Crystal	Space group	System	Functional	Remark	Result
p(2×2) asymmetric-dimer reconstruction of clean Si(100)	-	N atom (in C2H6N; bonded to 2 C, and to Si of the surface) of the adsorbed product of the step SiMe3(NMe2) → SiMe3* + NMe2*, at a coverage of 0.85/nm²	r2SCAN on r2SCAN+rVV10 geometries	the product may have lower forms	Bader effective charge of nitrogen in the ground state -1.57 e; net Bader charge of the core-ionized nitrogen atom, core-hole charge included -1.35 e; Bader electrons gained by the adsorbate upon core-hole creation (overestimates the charge transfer) 0.17
one Li atom on free-standing monolayer 1H-MoS2 with a 21.8° tilt boundary of pentagons and heptagons, with S-S bonds	-	-	RPBE on r2SCAN+rVV10 geometries	not checked against measurements	E_b for penetration through the sheet, from the landing site 0.95 eV
antimonselite (Sb2Se3)	-	Er(Sb) center, 4c Wyckoff site, 6 Se neighbors, mean distance 2.95 Å	r2SCAN+rVV10	-	d_min(Er–Se), q = +2 2.83 Å; distance of the Er atom from the lattice site, charge +2 0.70 Å; d_min(Er–Se), q = 0 2.84 Å; distance of the Er atom from the lattice site, charge 0 0.36 Å; d_min(Er–Se), q = -2 2.80 Å; distance of the Er atom from the lattice site, charge -2 0.33 Å
InGaZnO4 (R3m) with Sc on 6.25% of the In sites (7.7×10²⁰ cm⁻³)	-	crystal with Ga and Zn in separate layers, periodic array of neutral dopants, at the undoped r2SCAN lattice, no spin-orbit coupling	DFT (r2SCAN)	not checked against measurements	electron–dopant scattering potential (rms matrix element × cell volume) for states 0.60 Å⁻¹ apart and 1.09 eV from the band edge 54 eV Å³
bare Ir(111)	-	surface Ir atom (bonded to 9 Ir, and to Se of the adsorbate; 0.1 Å above the adsorbate-free surface's top heavy atom; one of 2 alike) beside reacted H2Se (split into Se (on Ir) and 2 × H (on Ir)), coverage 0.98 per nm²	r2SCAN on r2SCAN+rVV10 geometries	other products may be lower	Bader effective charge of iridium in the ground state -0.04 e; net Bader charge of the core-ionized iridium atom, core-hole charge included -0.19 e
(0001)-oriented wurtzite Al0.75Sc0.25N between short-circuited tantalum-terminated TaC(111) electrodes	-	8 cation planes in the film, cation-ordered with zigzag chains of the minority species, lattice mismatch taken up by straining the rock-salt TaC, sharp-interface monodomain model	spin-polarized r2SCAN+rVV10 on geometries relaxed without spin	the same calculation in r2SCAN+rVV10 missed its lab check; includes any change in the interface's bonding	ΔΦ_B for electrons (P away from electrode − P toward electrode) 0.91 eV
reaction Ru(tmm)(CO)3* → Ru(tmm)(CO)2* + CO* on Al-terminated RuAl(100)	-	tmm: trimethylenemethane	rev-vdW-DF2	DFT didn't follow the whole path	r(Ru···C) of the scissile bond in the transition structure 2.58 Å; rigid-slab imaginary frequency at the first-order saddle point, given as a positive number 38 cm-1; Q_ads^TS (Bader, net) -3.19 e; ZPE difference between transition state and initial state -0.04 eV
bare Mo(110)	-	reaction Hf(NMe2)4 → C8H23HfN4* + H* (by C-H scission; Hf(NMe2)4 = tetrakis(dimethylamido)hafnium) at a full inhibitor layer of acetylacetone (enol) (bound by Hacac → C5H7O2* + ½ H2; 3.3 per nm²), less one molecule per cell,, 1.54 nm² cell	rev-vdW-DF2//r2SCAN+rVV10	not checked against measurements	reaction energy with the products still adsorbed, referenced to the separated reactants -0.52 eV
CNMe adsorbed on α-cristobalite SiO2(101) with 4.9 single silanols per nm²	-	undissociated, 0.61 molecules/nm²	HSE06-D3//r2SCAN+rVV10	the same calculation in r2SCAN+rVV10 missed its lab check	ΔE_ads (negative means binding) -0.71 eV
phosphorus-for-sulfur substitution paired with a neighbouring sulfur vacancy within the same sulfur sublayer of free-standing 1L 2H-WS2	-	-	rev-vdW-DF2	not checked against measurements	E_bind for neutral defects (> 0 is attractive) 0.13 eV
one Zr atom on freestanding single-layer h-BN with an isolated B monovacancy	-	adsorbed state, relaxed	r2SCAN+rVV10	-	atoms-in-molecules (AIM) charge on Zr 1.69 e; Hirshfeld-partitioned spin magnetization on Zr 0.92 μ_B; total spin moment M_tot 1 μ_B; minimum Zr–N distance 1.99 Å
amorphous 2:2:1 indium-gallium-zinc oxide	-	O atom (neighbours Ga at 1.84 Å (which has 4 O), In at 2.17 Å (6 O), In at 2.22 Å (6 O)), no defects, quench #3	LAK ΔSCF on r2SCAN geometries	not checked against measurements; a learned potential made the glass	O 1s core-level binding energy shift relative to the O average in the defect-free film -0.16 eV
an isolated pair of neutral Co and Xe atoms	-	lowest electronic state found, spin-unrestricted	scalar-relativistic r2SCAN	-	⟨S²⟩ value at R = 1.3 Å 0.75; ⟨S²⟩ value at R = 1.4 Å 0.75; ⟨S²⟩ value at R = 1.5 Å 0.75; ⟨S²⟩ value at R = 1.6 Å 0.76; ⟨S²⟩ value at R = 1.8 Å 0.81; ⟨S²⟩ value at R = 2 Å 1.19
amorphous 5:1:3 indium-gallium-zinc oxide	-	O atom (bonded to 2 In and 2 Zn; 2.70 Å from the defect) at an O vacancy (charge 0; the missing O was bonded to 2 In and 1 Zn; nearest metals In at 1.4 Å, In at 2.1 Å, Zn at 2.2 Å, In at 3.2 Å and Zn at 3.3 Å)	HSE06 on r2SCAN geometries	such values missed their lab check; a learned potential made the glass	nuclear quadrupole coupling constant C_Q of ¹⁷O 3.37 MHz
gas-phase reaction SbMe3 + H2O → SbMe2(OH) + CH4	-	-	PBE0-D3(BJ)	-	imaginary frequency of the transition state (absolute value) 1053 cm-1; R_TS(O-H) for bond breaking 1.123 Å; R_TS(Sb-C) for bond breaking 2.612 Å; C···H separation in the TS structure for the nascent bond 1.505 Å; Sb···O separation in the TS structure for the nascent bond 2.248 Å
the gas-phase ion-pair formation e⁻ + Cu(NH2)2 → Cu(NH2)⁺ + NH2⁻ + e⁻	-	-	r2SCAN-D4//ωB97X-D3(BJ)	not checked against measurements; the double hybrid and the other functionals disagree	thermodynamic threshold energy at 0 K 10.50 eV
4H-SiC	-	nearest-neighbor Al(Si)–Va(C) pair, 4H polytype, charge 0, spin 1/2, on the hexagonal site of C and the quasi-cubic site of Si, about Cs symmetry, nucleus: C with 4 Si at 1.87 to 1.89 Å, 1.87 Å from the atom with the most spin	r2SCAN on HSE06 geometries	-	local spin population from Voronoi analysis 0.050 electrons
TiCl_ads → Ti_ads + Cl_ads on Al3Ti(110), Al-terminated	-	-	optB88-vdW//rev-vdW-DF2	the same calculation in rev-vdW-DF2 missed its lab check	activation barrier relative to the adsorbed reactant 0.97 eV
one additional H atom incorporated in an amorphous TiN matrix	-	mean of the supercells, without zero-point correction	PBEsol on rescaled r2SCAN geometries	not checked against measurements; a learned potential made the glass	absorption energy per atom at the most stable site relative to H2 gas -0.76 eV
cubic InP	F-43m	Ni(i) center, electrically neutral, 1x10^20 defects/cc	r2SCAN + T-matrix and Boltzmann transport	this method missed its lab check	phonon thermal conductivity at 200 K 28.4 W/(m·K); phonon thermal conductivity at 400 K 16.0 W/(m·K); phonon thermal conductivity at 600 K 11.3 W/(m·K)
Mn_Cu substitution at the CSL Σ5 (310)[001] symmetric tilt boundary in θ CuAl2	-	on a Cu site at a distance of 2.0 Å from the grain boundary plane, 1 solute atom per 0.91 nm² of boundary	DFT (r2SCAN)	not checked against measurements	segregation energy from substitutional solution in the CuAl2 bulk (negative when the solute is bound) 0.06 eV
amorphous 1:1:2 indium-gallium-zinc oxide	-	O atom (bonded to 1 Ga and 3 Zn; 3.55 Å from the defect) at interstitial H (charge +1; as a hydroxyl; nearest metals Zn at 2.5 Å, Zn at 2.6 Å, Zn at 2.6 Å, Zn at 2.9 Å and Zn at 3.0 Å)	DFT (r2SCAN)	not checked against measurements; a learned potential made the glass; includes a lasting rearrangement of the glass; without the cell's charged background, about 0.2 eV higher per unit of positive charge; with the core hole its sign may differ	O 1s binding energy shift in the initial-state approximation, relative to the O mean in the pristine film -0.03 eV; defect-induced initial-state shift in the O 1s binding energy of the same atom 0.06 eV
Mo on W's site beside O on Se's site in free-standing monolayer 2H-WSe2	-	-	hybrid DFT (HSE06)	not checked against measurements	formation energy when neutral (from bcc Mo, O2 gas, bcc W and solid Se) -1.68 eV
gaseous AlH2(CF3)	-	name: dihydrido(trifluoromethyl)aluminium	B2GP-PLYP-D3(BJ)//ωB97X-D3(BJ)	not checked against measurements	adiabatic ionization potential with rearrangement of the cation 9.62 eV; VEA 0.51 eV; AEA 0.98 eV; vertical detachment energy (VDE) of the anion 1.80 eV
hydroxylated α-Al2O3(0001) surface with 15.3 bridging OH groups per nm²	-	O atom (in AlHO; bonded to H and Al) of the adsorbed product of the step (O)2AlMe* + H2O → (O)2Al(OH)* + CH4 (earlier: AlMe3 monomer binds at O-H and loses Me as CH4, then the grafted group loses Me as CH4 to another O-H), at a coverage of 0.73/nm²	PBEsol ΔSCF on r2SCAN+rVV10 geometries	not checked against measurements; the product may have lower forms	ΔE_B(O 1s) relative to O bound to 2 H in H2O(g) -3.72 eV
Co(0001) (clean surface)	-	reaction MoOF4 → MoOF3* + F*, cell footprint 0.84 nm²	optB88-vdW//r2SCAN+rVV10	not checked against measurements	annealed-surface reaction energy, separated reactants to adsorbed products -1.62 eV
amorphous 1:1:4 indium-gallium-zinc oxide	-	O atom (bonded to 4 Zn; 3.67 Å from the defect) at an O vacancy (charge +2; the missing O was bonded to 1 In, 1 Ga and 1 Zn; nearest metals Ga at 1.9 Å, In at 2.1 Å, Zn at 2.3 Å, Zn at 3.2 Å and Zn at 3.3 Å)	DFT (r2SCAN)	such values missed their lab check; a learned potential made the glass; includes a lasting rearrangement of the glass	nuclear quadrupole coupling constant C_Q of ¹⁷O 1.33 MHz; asymmetry parameter η of the electric field gradient tensor 0.80
monoclinic Ga2O3	-	nearest-neighbor C(O)–C(O) pair, lowest-energy configuration for each charge state	hybrid DFT (HSE06)	the supercell may bias an open shell's anisotropy; not checked against measurements	linear strain dependence of the formation energy under in-plane biaxial tension on (001), defect charge +1, Fermi level pinned at the valence band edge -55 meV/%; first derivative of the defect formation energy with respect to tensile strain, [100] uniaxial stress, q = +1, Fermi level pinned at the top of the valence band 41 meV/%
amorphous In-Ga oxide (In:Ga = 1:5)	-	Ga atom (bonded to 4 O; 2.55 Å from the defect) at interstitial H (charge +1; as a hydroxyl; nearest metals Ga at 2.4 Å, Ga at 2.5 Å, In at 2.7 Å, Ga at 2.8 Å and Ga at 3.0 Å)	HSE06 on r2SCAN geometries	such values missed their lab check; a learned potential made the glass	⁷¹Ga quadrupolar coupling constant C_Q 17.0 MHz
polar orthorhombic (Pca21) ZrO2 with In on 12.5% of the cation sites and Nb on 12.5% of the cation sites	-	stress-free, one quasi-random Zr24In4Nb4O64 cell, single domain, axis 1 the long one and 3 along the polarization as counted from fluorite	r2SCAN+rVV10	not checked against measurements	elastic constant C44 82 GPa; elastic constant C55 78 GPa; elastic constant C66 115 GPa
the aqueous equilibrium [NbF4(OH)(H2O)] + HF ⇌ [NbF5(H2O)2]	-	-	ωB97M-V/SMD//B3LYP-D4 with 12 explicit outer waters plus a DLPNO-CCSD(T) correction found without them	not checked against measurements, and ωB97M-V/SMD's mean absolute error on binding constants is 1.8 log units; a species often fell apart among outer waters	decimal logarithm of the equilibrium constant K at 25 °C -0.2
gas-phase reaction ZrCp(NMe2)3 + H2O → ZrCp(NMe2)2(OH) + HNMe2	-	-	transition-state theory on r2SCAN-D4//PBE0-D3(BJ)	not checked against measurements; the reactants first form a complex; the barrier from the reactants' complex may be much higher	log10 of the pseudo-first-order rate constant in s⁻¹ at 100 Pa of co-reactant and 200 °C 2.8; log10 of the pseudo-first-order rate constant in s⁻¹ at 100 Pa of co-reactant and 300 °C 2.6; log10 of the pseudo-first-order rate constant in s⁻¹ at 100 Pa of co-reactant and 400 °C 2.5